Calculated properties

r²SCAN predicts that VNi$_{15}$Sn$_{4}$ [P4/mmm] has a formation energy of -0.1 eV per atom.

r²SCAN predicts that Sc$_{4}$O [P2/m] has a formation energy of -1.3 eV per atom.

r²SCAN gives ScAlO3 perovskite [Pnma] a formation energy of -3.6 eV per atom.

r²SCAN gives Zn$_{16}$Sn$_{16}$As$_{24}$N$_{8}$Cl [P2] (spin-paired calculation) a formation energy of -0.1 eV per atom.

r²SCAN predicts that ThCuAl$_{2}$ [Cmcm] has a formation energy of -0.5 eV per atom.

LDA predicts that Ti2V3C4 [C2/m] has a formation energy of -0.7 eV per atom.

r²SCAN+rVV10 predicts that Y$_{5}$InSe$_{4}$ [I4/m] has a formation energy of -1.8 eV per atom.

HSE06 gives Zr7GeMo4O16(PO4)8 [P1] a formation energy of -2.7 eV per atom.

HSE06 predicts that NaBaYSe$_{3}$ [Cmcm] has a formation energy of -1.9 eV per atom.

r²SCAN gives Hf20Si16C [C2] (no spin) a formation energy of -0.8 eV per atom.

r²SCAN predicts that Sm2GeB2O8 [Pbcn] has a formation energy of -3.0 eV per atom.

r²SCAN gives ReCd$_{8}$Zn$_{7}$Si$_{16}$P$_{32}$ [C2] a formation energy of -0.3 eV per atom.

HSE06+D3 gives Sm$_{2}$O$_{2}$Te [I4/mmm] a formation energy of -3.2 eV per atom.

r²SCAN+rVV10 predicts that AgAl5Te8 [P-42m] has a formation energy of -0.5 eV per atom.

r²SCAN+D4 predicts that Ta$_{3}$Te$_{2}$ [I4/mmm] has a formation energy of -0.3 eV per atom.

r²SCAN predicts that Hg$_{16}$Cd$_{15}$TcO$_{16}$Se$_{16}$ [P1] has a formation energy of -0.6 eV per atom.

HSE06+D3 gives (NSF3)15(NTeF3) [No. 8] a formation energy of -0.8 eV per atom.

r²SCAN+U predicts that Ca$_{3}$ZnNi$_{4}$(SO$_{4}$)$_{8}$ [C2/m] has a formation energy of -1.9 eV per atom.

r²SCAN predicts that Ti16BN15 [Im-3m] (no spin) has a formation energy of -1.9 eV per atom.

r²SCAN predicts that Hf$_{3}$SnO$_{8}$ [I-42m] has a formation energy of -3.3 eV per atom.

r²SCAN predicts that ZnBeSi$_{2}$N$_{4}$ [Pc] has a formation energy of -1.1 eV per atom.

r²SCAN gives PbTa$_{2}$O$_{6}$ [Pnma] a formation energy of -2.8 eV per atom.

rev-vdW-DF2 predicts that InSbS [C2/m] has a formation energy of -0.3 eV per atom.

r²SCAN0 predicts that orthorhombic LaGaO$_{3}$ [Pnma] has a formation energy of -3.0 eV per atom.